Calculated properties

With LAK ΔSCF on r2SCAN geometries, we obtain for a Zn atom (with a share of the trapped electrons; neighbours O at 1.95, 1.96 and 2.10 Å; nearest metal In at 2.49 Å; 3.08 Å from the defect) at interstitial H (charge -1; as a hydroxyl; nearest metals Ga at 2.3 Å, Zn at 2.5 Å, Zn at 2.6 Å, In at 3.0 Å and Zn at 3.1 Å) in a-InGaZnO4 cooled at a rate of 3 × 10¹² K/s (remark: not checked against measurements; a learned potential made the glass; it may ionize in a larger cell; metals trap two of the electrons, and in HSE06 such forms are almost never as stable as charge +1; without the cell's charged background, about 0.2 eV higher per unit of positive charge) a XPS chemical shift ΔEb of the Zn 2p level relative to its mean in the defect-free film of -0.13 eV.